A neutral Ge vacancy (site 2 of 3) in Ca2Pt3NiGe4 (P-4m2) (30-atom cell, from the pure elements) was studied in r²SCAN (remark: doubtful), where its E_f equals 1.00 eV.
Neutral Ti on the Hf site (site 2 of 2) in Hf3TiN4 (hafnium titanium nitride) (No. 123) (32-atom supercell, referenced to the pure elements) was studied in HSE06 (remark: doubtful: it includes the strain energy of another functional's geometry), where its E_f equals 0.09 eV.
Within LDA, a neutral Zn vacancy (next to 8 Ni and 4 Zn) in intermetallic Ni6AuZn5 (No. 10) (24-atom supercell, referenced to the pure elements) (remark: doubtful: it includes the strain energy of another functional's geometry) is found to have an E_f of 3.31 eV.
A neutral Pd vacancy in FePd2Cu (P4/mmm) (32-atom cell, from the pure elements) was studied in HSE06 (remark: doubtful: it includes the strain energy of another functional's geometry), where its E_f equals 1.62 eV.
Within r²SCAN, neutral Mn on the Ru site in intermetallic TaMnRuGa (No. 216) (32-atom supercell, referenced to the pure elements) is found to have an E_f of 0.42 eV.
A neutral K vacancy in K2PdF4 (potassium palladium fluoride) (No. 123) (28-atom supercell, referenced to the pure elements) was studied in r²SCAN, where its E_f equals 4.78 eV.
A neutral Co vacancy in Ca2CoNi3P4 (calcium cobalt nickel phosphide) (No. 115) (40-atom supercell, referenced to the pure elements) was studied in SevenNet-0 (machine-learned potential), where its E_f equals 1.02 eV.
Neutral Hg on the S site in CdHgSTe (No. 24) (32-atom supercell, referenced to the pure elements) was studied in r²SCAN, where its E_f equals 2.14 eV.
Within r2SCAN+rVV10, neutral Ge on the Ni site (4-fold site) in La2Ni3GaGe4 (lanthanum nickel gallium germanide) (No. 115) (30-atom supercell, referenced to the pure elements) is found to have an E_f of 0.70 eV.
A neutral Sc vacancy (13-fold site) in Sc3PtC (scandium platinum carbide) (No. 74) (30-atom supercell, referenced to the pure elements) was studied in r2SCAN+SOC (remark: doubtful: it includes the strain energy of another functional's geometry), where its E_f equals 3.73 eV.
Within r²SCAN, a neutral Ti vacancy (site 3 of 3) in Zr2Ti3NbN6 (Pm) (24-atom cell, from the pure elements) is found to have an E_f of 3.38 eV.
Within r2SCAN+D4, a neutral H interstitial in GaAl6P4As3 (R3m) (42-atom cell, from the pure elements) is found to have an E_f of 1.90 eV.
A neutral Nb vacancy in TiNb2Ge6 (titanium niobium germanide) (No. 21) (36-atom supercell, referenced to the pure elements) was studied in OFR2 (remark: doubtful: it includes the strain energy of another functional's geometry), where its E_f equals 3.11 eV.
Within HSE06, a neutral Sn-on-Sb antisite in La4SnSb2 (I-42d) (28-atom cell, from the pure elements) (remark: doubtful: it includes the strain energy of another functional's geometry) is found to have an E_f of 0.94 eV.
Within r²SCAN, a neutral O vacancy (3-fold site) in RbScSe2O6 (No. 186) (40-atom supercell, referenced to the pure elements) is found to have an E_f of 3.02 eV.
Within SevenNet-l3i5 (machine-learned potential), a neutral vanadium vacancy (next to 2 Ru and 6 V) in intermetallic V7Ru (No. 229) (32-site supercell, μ_Ru at the Ru-rich limit) is found to have an E_f of 1.86 eV.
Within r²SCAN, neutral Os on the Cl site in a sheet of OsO2Cl2 (20-atom supercell, referenced to the pure elements) (remark: doubtful) is found to have an E_f of 4.14 eV.
Neutral Zr on the La site in LaZrGe (lanthanum zirconium germanide) (No. 129) (24-atom supercell, referenced to the pure elements) was studied in PET-MAD-S 1.6 (machine-learned potential), where its E_f equals 0.65 eV.
Within rVV10, a neutral Se vacancy (site 2 of 4) in WVS2Se2 (P3m1) (36-atom cell, from the pure elements) is found to have an E_f of 2.57 eV.
A neutral vanadium vacancy (14-fold site) in intermetallic Ti4V9 (No. 166) (52-site supercell, μ_Ti at the Ti-rich limit) was studied in HSE06 (remark: doubtful: it includes the strain energy of another functional's geometry), where its E_f equals 1.44 eV.
Within GGA-PBEsol, a neutral Ir vacancy (13-fold site) in intermetallic Y5Ir4In (No. 123) (40-atom supercell, referenced to the pure elements) is found to have an E_f of 1.38 eV.
Within PET-OMat-S (machine-learned potential), neutral Si on the C site (site 1 of 6) in Ta2NbSi3C6 (No. 156) (36-atom supercell, referenced to the pure elements) is found to have an E_f of 1.88 eV.
Within LDA, a neutral Si vacancy (next to 2 Ge and 2 Si) in Ge3Si5 (No. 115) (32-site supercell, μ_Ge at the Ge-rich limit) (remark: doubtful: it includes the strain energy of another functional's geometry) is found to have an E_f of 3.10 eV.
Within HSE06, a neutral Ca vacancy in intermetallic CaPd2Sn (No. 194) (32-atom supercell, referenced to the pure elements) (remark: doubtful: it includes the strain energy of another functional's geometry) is found to have an E_f of 3.18 eV.
A neutral Sc vacancy (site 2 of 3) in Sc6InAlN8 (P-42m) (32-atom cell, from the pure elements) was studied in r²SCAN (remark: doubtful: the cell, or its vacuum, may be too small for this result), where its E_f equals 9.54 eV.
Within LDA, a neutral H interstitial in CoNiAs (P-62m) (27-atom cell, from the pure elements) (remark: doubtful: it includes the strain energy of another functional's geometry) is found to have an E_f of 0.04 eV.
A neutral Mg vacancy in MgIr3 (I4/mmm) (32-atom cell, Ir-rich) was studied in r2SCAN+SOC (remark: doubtful: it includes the strain energy of another functional's geometry), where its E_f equals 1.92 eV.
A neutral S vacancy (site 2 of 3) in CdHg7S3Te5 (P1) (32-atom cell, from the pure elements) was studied in r²SCAN, where its E_f equals 0.96 eV.
Within GGA-PBEsol, a neutral Hf interstitial in intermetallic Hf3ZrMn2 (No. 123) (24-atom supercell, referenced to the pure elements) is found to have an E_f of 5.21 eV.
Within HSE06, neutral Hf on the Ti site (site 1 of 2) in HfTi3O8 (hafnium titanium oxide) (No. 71) (36-atom supercell, referenced to the pure elements) (remark: doubtful: it includes the strain energy of another functional's geometry) is found to have an E_f of -0.98 eV.
Within HSE06+D3(BJ), neutral Se on the Te site (site 4 of 4) in In3Ga5Te4Se4 (No. 6) (32-atom supercell, referenced to the pure elements) (remark: doubtful: it includes the strain energy of another functional's geometry) is found to have an E_f of -0.38 eV.
A neutral In vacancy (11-fold site) in intermetallic LaAgIn5 (No. 123) (28-atom supercell, referenced to the pure elements) was studied in r2SCAN+SOC (remark: doubtful: it includes the strain energy of another functional's geometry), where its E_f equals 0.81 eV.